HSE06-D3(BJ)//r2SCAN+rVV10 predicts that the reaction O-SiHCl2* + NH2 → O-SiCl2* + NH3 (hydrogen abstraction by a radical; following O-H* + SiHCl3 → O-SiHCl2* + HCl; the grafted Si is bonded to one O of the surface) on α-cristobalite SiO2(101) with 4.9 single silanols per nm² (1.63 nm² cell) (remark: not checked against measurements; no other adsorption site was searched) has an adsorption energy before reaction (negative if bound) of -0.06 eV.
HSE06-D3(BJ)//r2SCAN+rVV10 gives the etch step (*Si)SiF3 + H(g) → *Si• + SiHF3(g) (H• breaking the last Si-Si back bond; once the site has reacted with 2 F2) on Si(111):F with one F per top Si (1.15 nm² surface cell) (remark: not checked against measurements; an adsorbed atom starts beneath the surface) an adsorption energy before reaction (negative if bound) of 0.00 eV, a reaction energy (from the separated reactants to the separated products) of -2.09 eV, a reaction energy (from the separated reactants to the adsorbed products, before desorption) of -2.42 eV and a desorption energy of the gaseous product of 0.33 eV.